Crystal & Case & Functional & Remark & Quadrupole coupling C_Q of ¹¹⁵In [MHz] \\
\hline
InGaZnO4 with an amorphous structure & In atom (bonded to 6 O; 2.70 Å from the defect) at interstitial H (charge -1; as a hydroxyl; nearest metals Ga at 2.4 Å, Zn at 2.7 Å, In at 2.7 Å, Ga at 2.9 Å and Ga at 3.0 Å) & LAK on r²SCAN geometries & such values missed their lab check, which had only other elements; a learned potential made the glass; metals trap two of the electrons, and in HSE06 such forms are almost never as stable as charge +1; includes a lasting rearrangement of the glass; the sign means little, as η is near 1 & -129 \\